First-principles data

| formula | space group | functional | result |
|---|---|---|---|
| RbBa2Sr2Ca2H5S4 | No. 68 | r2SCAN+U ΔSCF, scaled to measurement | predicted lowest Ce³⁺ 4f → 5d excitation energy 2.07 eV |
| RhZnSb(1 1 0) surface | No. 225 | RPBE | RPBE-calculated hydrogen adsorption energy ΔE_H* -0.22 eV |
| Mg5CdO6 | No. 12 | HSE06 | calculated VBM–CBM gap 4.55 eV |
| antifluorite Li2O | - | r²SCAN | electron Fröhlich coupling constant α 1.98; electron Fröhlich polaron binding energy E_pol 185.1 meV; phonon-renormalised electron mass (Fröhlich polaron) 0.767 mₑ; Fröhlich α_h 4.24; hole Fröhlich polaron binding energy E_pol 410.2 meV; large-polaron mass m_pol (holes) 8.129 mₑ |